Computed values

With r²SCAN, we obtain for a (112̄0)-oriented Li₂MgN₂Zn surface (No. 160) (3.5 Å slab) an electron affinity of 2.10 eV.
With PBEsol+D4, we obtain for a film, in (001) orientation, of Ca₂CdO₃ (around 10 Å thick, {110} surface in the parent cubic setting, substitutional Sr on the outermost Ca sites) an electron affinity of 1.46 eV.
With HSE06, we obtain for a (100)-oriented CdHg₄S₂Se₃ surface (No. 119) (4.3 Å slab) an electron affinity of 3.86 eV.
With HSE06, we obtain for a (100)-oriented As₂GaIn₄P₃ surface (No. 44) (6.2 Å slab) an electron affinity of 4.38 eV.